Calculated properties

monoclinic ZrO₂ in P2₁/c, monoclinic, Hf-C pair (Hf_Zr–C_O), charge +1, spin 1/2, on the O site with 3 Zr at a mean 2.09 Å, about C1 symmetry, nucleus: Zr with 7 O at 2.04 to 2.29 Å, 3.15 Å from the atom with the most spin by DD-PBE0 on HSE06 geometries (remark: the isotropic part is numerically unsure by about 3 MHz; the isotropic part lacks core polarization) => isotropic component of the ⁹¹Zr hyperfine tensor -16.7 MHz
HfZrO₄ in Pc, monoclinic, W atom occupying a Hf lattice site (W_Hf), polar orthorhombic phase, Hf and Zr in alternate (001) planes, charge -2, spin 1, about C1 symmetry, nucleus: Zr with 7 O at 2.06 to 2.33 Å and 1 W at 2.87 Å, 2.87 Å from the atom with the most spin by DFT-HSE06 (remark: hardly checked against measurements for such a metal; this charge is never the stable one; the isotropic part is numerically unsure by about 3 MHz; the isotropic part lacks core polarization) => isotropic component of the ⁹¹Zr hyperfine tensor 0.42 MHz